According to r2SCAN+rVV10, I4/mmm Pt2Si(112) deposited on F-43m InSb(110) (remark: this method failed a lab check: work of separation) has a work of interfacial separation of 1.54 J/m².
According to r2SCAN+rVV10, Fm-3m TiN(100) deposited on Cmc21 BaMgF4(010) (remark: this method failed a lab check: work of separation) has a work of interfacial separation of 0.71 J/m².